Calculations on TiHfCN [P4/mmm] with GGA-PBEsol yield a mean density of states in a window of roughly ±0.2 eV centred on E$_{F}$ of 0.300 states/eV per atom, an average v$_{F}$ of 6.538 10⁵ m/s, a Hill shear modulus of 203.4 GPa, a Hill-averaged Young's modulus of 486.3 GPa, an elastic tensor component C$_{11}$ of 509.5 GPa and an elastic tensor component C$_{12}$ of 150.8 GPa.
With GGA-PBEsol, we obtain for CoMgO$_{2}$ [Pmc2$_{1}$, No. 26] (remark: not the ground state) an enthalpy of formation of -1.6 eV atom⁻¹.
Calculations on lanthanum monoselenide [Fm$\bar{3}$m, No. 225] (with the lattice vectors of LaS) with GGA-PBEsol yield a mean density of states in a window of roughly ±0.2 eV centred on E$_{F}$ of 0.504 states/eV per atom, an average v$_{F}$ of 7.891 10⁵ m/s, a ħω_p (directional average) of 6.099 eV and a mean ρ$_{0}$ × λ over crystal directions of 10.96 10⁻¹⁶ Ω m².
With GGA-PBEsol, we obtain for NiPtSi [I$\bar{4}$m2, No. 119] an enthalpy of formation of -0.6 eV atom⁻¹.
Calculations on Mo$_{2}$NbV [P2/m, No. 10] (with the lattice vectors of TaNbMo$_{2}$) with GGA-PBEsol yield an average nearest-neighbour interatomic distance of 2.733 Å and an average distance from the V site to its 8 nearest neighbors of 2.760 Å.
With GGA-PBEsol, we obtain for cubic BaTiO3 [Pm-3m] a crystal density of 6.149 g cm⁻³, an average nearest-neighbour interatomic distance of 2.154 Å, a lattice parameter along the a axis of 3.978 Å and an average distance from the Ba site to its 12 nearest neighbors of 2.813 Å. When it is measured, the density is 6.02 g/cm³ (cubic) and a = 4.006 Å (cubic perovskite, ceramic, powder XRD Rietveld).
With WC, we obtain for TiTaO4 [R-3m] a mean density of states in a window of roughly ±0.2 eV centred on E$_{F}$ of 0.692 states/eV per atom, a spin polarisation near the Fermi level of 89.97 % and a maximum spin magnetic moment on a single atom of 0.700 Bohr magnetons.
With GGA-PBE, we obtain for Sn$_{2}$Zr$_{2}$S$_{7}$Se [P3m1, No. 156] (at p = 2 GPa) (remark: doubtful: the gap is so narrow that the bands may be inverted) a hole effective mass (harmonic mean over directions) of 0.275 m_e.
With GFN1-xTB (tight binding), we obtain for Mo$_{4}$S$_{5}$Se$_{3}$ [Pm, No. 6] (remark: doubtful: it relaxed to a cell whose proportions differ from the given one's by over 8%) a volume of 19 Å3/atom.
With GGA-PBE, we obtain for ZrSi$_{5}$N$_{8}$ [Pm, No. 6] a volume of 12 Å3/atom.
Calculations on a 2D sheet of BiSbSeTe$_{2}$ with HSE06@PBE (remark: doubtful) yield an electron affinity χ of 3.9 eV.
Calculations on Zn$_{3}$CdTe$_{4}$ [Amm2, No. 38] ([001] axis strained uniaxially by +1.6%) with PET-MAD-S 1.6 (machine-learned potential) yield a total energy per atom referenced to zero strain of 0.906 meV/atom and a uniaxial normal stress (compression negative) of 0.598 GPa.
With PET-OMat-S (machine-learned potential), we obtain for beta-tridymite silica [P6$_{3}$/mmc, No. 194] (strained +4.5% in shear between [1$\bar{1}$00] and [11$\bar{2}$0]) a total energy per atom referenced to zero strain of 5.543 meV/atom and a shearing stress (τ) of 2.286 GPa.
Calculations on Ti$_{2}$SiGe [Pmmm, No. 47] (uniaxial [100] strain of +1.6%, laterally clamped) with r²SCAN yield a mean density of states in a window of roughly ±0.2 eV centred on E$_{F}$ of 0.521 states/eV per atom.
Calculations on Al$_2$BiAs [P-4m2] with GGA-PBE (remark: without LO-TO splitting) yield a highest phonon wavenumber at q = 0 (without LO–TO splitting) of 330 cm^-1.
With GGA-PBE, we obtain for CoFeSi [P$\bar{3}$m1, No. 164] (under biaxial strain of +2.4% in the (0001) plane, other dimensions fixed) an average nearest-neighbour interatomic distance of 2.415 Å, a minimum first-shell coordination distance d$_{min}$ of Si of 2.405 Å and a distance from silicon to the furthest atom in its first coordination sphere of 2.924 Å.
Calculations on HfTi$_{2}$PbS$_{6}$ [P4/mmm, No. 123] with GGA-PBE yield an enthalpy of formation of -0.7 eV atom⁻¹.
Calculations on a sheet of InSe with GGA-PBEsol yield an electron affinity χ of 4.3 eV.
With PET-OMat-S (machine-learned potential), we obtain for AlCr$_{2}$O$_{4}$ [I4$_{1}$/amd, No. 141] (remark: doubtful) a K$_{0}$ of 238 GPa.
With MACE-MPA-0 (machine-learned potential), we obtain for PdCs$_{2}$I$_{6}$ [Fm$\bar{3}$m, No. 225] ([110] axis strained uniaxially by -2%) a volume of 44 Å3/atom.
Calculations on Ni$_{2}$GeSi [P2$_{1}$/m, No. 11] with LDA yield a mean density of states in a window of roughly ±0.2 eV centred on E$_{F}$ of 0.288 states/eV per atom.
Calculations on Sb$_{3}$InO$_{4}$Se$_{2}$ [Amm2, No. 38] (at p = 8 GPa) with GGA-PBEsol yield a distance from oxygen to the furthest atom in its first coordination sphere of 2.591 Å and a change in cell volume of -8.136 %.
With GGA-PBEsol, we obtain for IrCuAl3 [P3m1] (on the lattice of NiCuAl3) an average nearest-neighbour interatomic distance of 2.406 Å and an average distance from the Ir site to its 11 nearest neighbors of 2.554 Å.
With GFN1-xTB (tight binding), we obtain for Ti$_{5}$C$_{2}$N$_{3}$ [R$\bar{3}$m, No. 166] (-1% biaxial strain parallel to (0001)) a volume of 9 Å3/atom.